First-principles data

* p(2×1)-O/Mo(110) (0.5 ML, threefold hollow), surface Mo atom (bonded to H, O and 10 Mo, and to O of the adsorbate; 1.1 Å below the adsorbate-free surface's top heavy atom) beside reacted acetylacetone (enol) (split into C5H7O2 (on Mo) and H (on Mo)), at a coverage of 0.89/nm²: r2SCAN+rVV10 (remark: other products may be lower) molybdenum–hydrogen bond length 2.07 Å, molybdenum–oxygen bond length 2.08 Å, minimum Mo–Mo bond length 2.69 Å, longest Mo–Mo bond length 3.20 Å, d(Mo–O_ads) 2.17 Å